r2SCAN+rVV10, against HSE06's band edges predicts that hydrogen at an interstitial site in indium(II) selenide (#166) has a depth of the donor charge transition level from the CBM of 0.59 eV, an acceptor level above the VBM of 0.97 eV, a depth of the deepest CTL from the closest band edge of 0.59 eV and a formation energy of H_i⁺ at the VBM of 0.90 eV.